DFT results

When the LaYO3 (001) (Pnma)/HoNiSb (110) (F-43m) heterojunction is calculated with r2SCAN+rVV10 with HSE06 band edges (remark: 4f levels left out), the hole barrier from the film into the substrate is -3.97 eV and the electron barrier from the substrate into the film is 1.97 eV. We ran r2SCAN+rVV10 with HSE06 band edges on the Ge2ON2 (110) (Cmc2_1)/MgSiN2 (010) (Pna2_1) heterojunction and found that its hole barrier from the film into the substrate is -1.28 eV and its electron barrier from the substrate into the film is -2.41 eV. When the BaPdS2 (110) (Cmcm)/BaSnO3 (110) (Pm-3m) heterojunction is calculated with r2SCAN+rVV10 with HSE06 band edges, the hole barrier from the film into the substrate is 2.50 eV and the electron barrier from the substrate into the film is 1.12 eV. When a Pt (100) (Fm-3m) contact on FeAs2 (101) (Pnnm) is calculated with r2SCAN+rVV10 with HSE06 band edges (remark: this method failed a lab check: a barrier's change between two metals on one substrate), the electron Schottky barrier is 0.803 eV and the hole Schottky barrier is 0.520 eV.